DFT results

Compound & Case & Method & Remark & E$_{b}$ (positive if bound) relative to an isolated OH radical at fixed charge 0 [eV] \\
\hline
As dangling bond (backed by two Ga and one In) with added OH near the interface of Al2O3 on In0.5Ga0.5As(110) & 0.6 Å into the In$_{0.5}$Ga$_{0.5}$As from interface 1, its upper (110) face against Al$_{2}$O$_{3}$ & HISS & one site in one model; the defect moves or rebonds away from this site; the site was built around H, so may be tight; a lower structure may be missing; the passivant also bonds to other atoms; a nearby site is lower; a lower state of another sort isn't counted; not checked against measurements & 3.06 \\